Relaxed structures from a DFT study of the reaction AlH3(N(CH3)3)* → AlH2(N(CH3)3)* + H* on Al-terminated Al3Ti(110) precovered with 7.1 CH3 per nm²

They can include metastable forms and reference structures, such as a clean host or a free molecule. Learned potentials proposed many of the starting structures, and made any amorphous part.

A slab (Al66C10H30Ti18), relaxed in rev-vdW-DF2 with the first 48 atoms held:
124
Lattice="10.842 0 0 -2.7105 12.9145 0 0 0 27.5" pbc="T T F"
Al 1.355 2.152 6
Al 4.066 2.152 6
Al 6.776 2.152 6
Al 9.487 2.152 6
Al -1.355 6.457 6
Al 1.355 6.457 6
Al 4.066 6.457 6
Al 6.776 6.457 6
Al -1.355 10.762 6
Al 1.355 10.762 6
Al 4.066 10.762 6
Al 6.776 10.762 6
Al 0 0 7.355
Ti 2.711 0 7.355
Al 5.421 0 7.355
Ti 8.132 0 7.355
Ti 0 4.305 7.355
Al 2.71 4.305 7.355
Ti 5.421 4.305 7.355
Al 8.132 4.305 7.355
Al 0 8.61 7.355
Ti 2.711 8.61 7.355
Al 5.421 8.61 7.355
Ti 8.131 8.61 7.355
Al 1.355 2.152 8.71
Al 4.066 2.152 8.71
Al 6.776 2.152 8.71
Al 9.487 2.152 8.71
Al -1.355 6.457 8.71
Al 1.355 6.457 8.71
Al 4.066 6.457 8.71
Al 6.776 6.457 8.71
Al -1.355 10.762 8.71
Al 1.355 10.762 8.71
Al 4.066 10.762 8.71
Al 6.776 10.762 8.71
Ti 0 0 10.066
Al 2.711 0 10.066
Ti 5.421 0 10.066
Al 8.132 0 10.066
Al 0 4.305 10.066
Ti 2.71 4.305 10.066
Al 5.421 4.305 10.066
Ti 8.132 4.305 10.066
Ti 0 8.61 10.066
Al 2.711 8.61 10.066
Ti 5.421 8.61 10.066
Al 8.131 8.61 10.066
Al 4.067 2.153 11.341
Al 6.779 2.155 11.323
Al -1.323 6.417 11.365
Al 4.073 6.429 11.428
Al 6.801 6.429 11.418
Al -1.351 10.789 11.423
Al 1.376 10.781 11.409
Al 4.101 10.796 11.37
Al 9.489 2.148 11.464
Al 1.35 2.17 11.462
Al 1.349 6.48 11.472
Al 6.775 10.747 11.481
Ti 2.74 0.027 12.726
Ti 5.433 4.281 12.706
Ti 8.227 8.557 12.703
Ti 2.805 8.66 12.709
Ti -0.007 4.334 12.844
Al 8.118 4.293 12.846
Al 2.684 12.871 12.831
Ti 5.397 12.874 12.813
Al 5.5 8.502 12.916
Al 0.083 8.708 12.916
Al 0.005 0.006 12.968
Al 2.698 4.339 12.962
Al 6.738 2.197 13.905
Al 4.111 2.136 13.955
Al -1.288 6.563 13.986
Al 4.127 10.66 14.007
Al 9.456 2.076 14.245
Al 4.16 6.369 14.21
Al 1.501 6.71 14.216
Al 6.908 10.437 14.249
Al -1.282 10.837 14.197
Al 1.429 2.141 14.288
Al 6.876 6.533 14.267
Al 1.443 10.699 14.254
H -0.136 4.261 15.042
H 7.975 0.021 15.069
C -0.853 5.089 15.309
C 4.506 12.154 15.332
H 9.064 4.609 15.647
H 3.589 12.68 15.627
C 3.973 5.728 16.122
C 1.236 7.303 16.125
C -1.462 11.418 16.128
H 3.04 5.162 16.248
H -0.375 5.573 16.172
C 6.597 9.931 16.174
H 4.934 11.661 16.216
C 9.225 1.98 16.255
C 1.694 2.304 16.286
H 4.809 5.045 16.33
C 7.115 6.409 16.268
H 0.271 7.818 16.262
H 2.034 8.028 16.345
H 5.632 9.415 16.308
C 1.679 10.819 16.259
H -2.4 11.972 16.274
H 7.393 9.221 16.442
H -0.632 12.095 16.369
H 9.507 0.97 16.595
H 8.178 2.146 16.562
H 2.763 2.317 16.555
H 7.076 5.362 16.608
H 8.075 6.84 16.589
H 2.645 10.401 16.58
H 1.622 11.863 16.604
H 1.244 3.229 16.677
H 1.234 1.448 16.803
H 9.849 2.705 16.793
H 6.314 6.961 16.78
H 0.886 10.249 16.762
H -1.444 10.571 16.831
H 1.312 6.489 16.861
H 3.99 6.545 16.859
H 6.648 10.772 16.881
